First-principles data

zinc-blende Si₀.₅Ge₀.₅ (space group F-43m), Cu interstitial, an ordered alloy, charge 0, spin 1/2, about Td symmetry, nucleus: Si with 4 Ge at 2.40 Å, 7.21 Å from the atom with the most spin, mean of 4 alike by DD-PBE0 on HSE06 geometries (remark: probably depends on the cell's size; rough, as it's sensitive to the k-mesh; the isotropic part lacks core polarization) → ²⁹Si isotropic hyperfine coupling constant -9.56 MHz, axial component b of the ²⁹Si hyperfine tensor (A∥ = a + 2b) -0.07 MHz